DFT results

With transition-state theory on ωB97M-V//r²SCAN+rVV10, we obtain for the reaction BuSH → SBu* + H* (by S-H scission, opening one of the surface's Si-O bonds; BuSH = butanethiol) on α-cristobalite SiO2(101) with 4.9 single silanols per nm² (1.63 nm² cell, gas at 10 Pa) (remark: r2SCAN+rVV10 missed its lab check on sticking probabilities; the product can fall back, so it assumes a further step that takes 1 s; with estimated vibrations) a log10 of the net rate per site in s⁻¹, ignoring competing reactions (150 °C) of -27.2, a log10 of the net rate per site in s⁻¹, ignoring competing reactions (250 °C) of -24.8, a log10 of the net rate per site in s⁻¹, ignoring competing reactions (350 °C) of -23.2 and a log10 of the net rate per site in s⁻¹, ignoring competing reactions (450 °C) of -22.0.